GGA-PBEsol gives the band of the Si-H stretch of SiH bonded to three Si (one mode per cell) at the reacting site after the step SiH2Cl2(g) → SiHCl2* + H* (at two bonded surface atoms (bare Ge and bare Ge)) on Si(110) surface with all other sites capped by H (computational cell 1.3 nm² in area) (remark: the product may have lower forms) a harm. freq. of 2099 1/cm.